Calculated properties

We ran PBEsol on HSE06 geometries on osmium substituting for silicon (Os_Si) in 4H-SiC (space group P63mc) (4H polytype, charge +1, spin 1/2, on the quasi-cubic site of Si, about Cs symmetry, nucleus: Os with 4 C at 1.95 to 1.98 Å, part of the defect and with the most spin) and found that its net spin on the atom (in its Voronoi cell) is 0.549 electrons.
When a complex of titanium substituting for hafnium and aluminum substituting for silicon (Ti_Hf–Al_Si) in zircon-type HfSiO4 (charge 0, spin 1/2, about Cs symmetry, nucleus: Si with 4 O at 1.63 Å, 3.19 Å from the atom with the most spin) is calculated with HSE06, the net spin on the atom (in its Voronoi cell) is -0.001 electrons.
When Al on Hf's site next to Sc on Hf's site in HfO2 (space group Pca21) (charge -1, spin 1/2, about C1 symmetry, nucleus: Hf with 7 O at 2.03 to 2.29 Å, 2.29 Å from the atom with the most spin) is calculated with DD-PBE0 on HSE06 geometries (remark: this charge is never the stable one; the electron may be partly the host's own), the net spin on the atom (in its Voronoi cell) is -0.006 electrons.
We ran PBEsol on HSE06 geometries on zinc substituting for silicon (Zn_Si) in zinc-blende Si0.5Ge0.5 (space group F-43m) (an ordered alloy, charge 0, spin 1, about C3v symmetry, nucleus: Ge with 3 Si at 2.37 to 2.40 Å and 1 Zn at 2.46 Å, with the most spin, mean of 3 alike) (remark: probably depends on the cell's size) and found that its net spin on the atom (in its Voronoi cell) is 0.104 electrons.
We ran DD-PBE0 on HSE06 geometries on a complex of a substitutional phosphorus impurity and a substitutional bismuth impurity (P_Ge–Bi_Ge) in Ge-I (at the measured lattice, charge +1, spin 1/2, about Cs symmetry, nucleus: Ge with 3 Ge at 2.43 Å and 1 Bi at 2.70 Å, 4.48 Å from the atom with the most spin) (remark: this charge is never the stable one) and found that its net spin on the atom (in its Voronoi cell) is 0.057 electrons.
We ran r2SCAN on HSE06 geometries on Si on Hf's site next to W on Hf's site in HfZrO4 (space group Pc) (polar orthorhombic phase, Hf and Zr in alternate (001) planes, charge +1, spin 1/2, about C1 symmetry, nucleus: Hf with 7 O at 2.02 to 2.29 Å, 3.75 Å from the atom with the most spin) and found that its net spin on the atom (in its Voronoi cell) is 0.004 electrons.
When a complex of a substitutional selenium impurity and a substitutional gold impurity (Se_Si–Au_Si) in c-Si (charge 0, spin 1/2, about Cs symmetry, nucleus: Si with 4 Si at 2.36 to 2.37 Å, 3.79 Å from the atom with the most spin, mean of 2 alike) is calculated with DD-PBE0 on HSE06 geometries (remark: sensitive to the k-mesh), the net spin on the atom (in its Voronoi cell) is 0.044 electrons.
We ran DD-PBE0 on HSE06 geometries on Hf on Al's site next to Y on Al's site in α-Al2O3 (space group R-3c) (charge 0, spin 1/2, about C3 symmetry, nucleus: Y with 6 O at 2.09 to 2.28 Å, part of the defect, 2.82 Å from the atom with the most spin) and found that its net spin on the atom (in its Voronoi cell) is 0.149 electrons.
We ran PBEsol on HSE06 geometries on As on Ga's site in zinc-blende GaP (space group F-43m) (charge -1, spin 1/2, about C3v symmetry, nucleus: Ga with 4 P at 2.35 to 2.36 Å, 6.97 Å from the atom with the most spin, mean of 3 alike) (remark: a mean over unlike nuclei or directions) and found that its net spin on the atom (in its Voronoi cell) is 0.007 electrons.
When a complex of aluminum substituting for silicon and aluminum substituting for silicon (Al_Si–Al_Si) in sinoite (Si2N2O) (charge 0, spin 1, about C1 symmetry, nucleus: Si with 1 O at 1.61 Å and 3 N at 1.71 to 1.73 Å, 1.73 Å from the atom with the most spin) is calculated with r2SCAN on HSE06 geometries, the net spin on the atom (in its Voronoi cell) is 0.000 electrons.